AgTaS3 in Cmcm, neutral vacancy on the S sublattice (V_S) (10-fold site), calculated in a cell of 30 atoms by PBE → DOS within ~0.4 eV of EF 0.236 states/eV per atom
Pt2PdNiSi4 in Pm, Fe substituting for Ni, 1 in 4 by r2SCAN → DOS within ~0.4 eV of EF 0.261 states/eV per atom